formula  case  method  remark  result
oxygen vacancy in amorphous indium–gallium–zinc oxide (In:Ga:Zn atomic ratio 2:1:2)  arithmetic mean over O sites with 3-fold coordination by In  r2SCAN  a learned potential made the glass; not checked against measurements  energy referenced to the average over O sites, charge +2 -0.06 eV
interstitial H in amorphous In-Ga-Zn-O with an In:Ga:Zn atomic ratio of 1:2:1  O-Ga2Zn1 sites, averaged  r2SCAN  a learned potential made the glass; not checked against measurements  energy referenced to the average over O sites, charge +1 0.07 eV
oxygen vacancy in low-density amorphous InGaZnO₄ (5.53 g/cm³)  O-In1Zn2 sites, averaged  r2SCAN  a learned potential made the glass; not checked against measurements  energy referenced to the average over O sites, charge +2 -0.31 eV
oxygen vacancy in amorphous In–Zn–O (In:Zn = 1:3)  O-In1Zn2 sites, averaged  r2SCAN  a learned potential made the glass; not checked against measurements  energy referenced to the average over O sites, charge +2 -0.09 eV